Simulation summary

| Compound | System | Method | Remark | BDE at 0 K [eV] |
|---|---|---|---|---|
| gas-phase dissociation BMe3(OH2) → BMe2(OH2) + CH3 | - | r2SCAN-D4//ωB97X-D3(BJ) | not checked against measurements | 3.90 |
| the gas-phase dissociation Ge(O)H2 → Ge(O)H + H | - | CCSD(T)//ωB97X-D3(BJ) | not checked against measurements | 2.98 |
| gas-phase dissociation Mo(NtBu)2(OH) → Mo(NtBu)2 + OH | - | ωB97M-V//ωB97X-D3(BJ) | not checked against measurements; a ground state's spin is unsure | 4.83 |
| gas-phase dissociation ZnEt(SH) → Zn(SH) + C2H5 | - | B2GP-PLYP-D3(BJ)//ωB97X-D3(BJ) | not checked against measurements | 2.82 |
| the gas-phase dissociation NbCl → Nb + Cl | - | CCSD(T)//ωB97X-D3(BJ) | not checked against measurements | 4.52 |
| NH2 + Cl channel of gas-phase NH2Cl dissociation | - | ωB97M-V//ωB97X-D3(BJ) | not checked against measurements | 2.61 |
| Rh(CO) + H channel of gas-phase RhH(CO) dissociation | - | r2SCAN-D4//ωB97X-D3(BJ) | not checked against measurements | 2.92 |
| gas-phase dissociation Hthd → (CH3)3CCCHC(O)C(CH3)3 + OH | parent molecule: 2,2,6,6-tetramethyl-3,5-heptanedione (enol) | ωB97M-V//ωB97X-D3(BJ) | not checked against measurements | 5.18 |
| RhF + O channel of gas-phase RhOF dissociation | - | PBE0-D3(BJ)//ωB97X-D3(BJ) | not checked against measurements | 4.11 |
| gas-phase dissociation OSiMe3 → SiMe3 + O | parent molecule: trimethylsiloxyl radical | CCSD(T)//ωB97X-D3(BJ) | not checked against measurements | 4.90 |
| gas-phase dissociation BCl(NEt2) → BCl + NEt2 | - | PBE0-D3(BJ)//ωB97X-D3(BJ) | not checked against measurements | 3.85 |
| WOCl + Cl channel of gas-phase WOCl2 dissociation | - | r2SCAN-D4//ωB97X-D3(BJ) | not checked against measurements; a ground state's spin is unsure | 4.73 |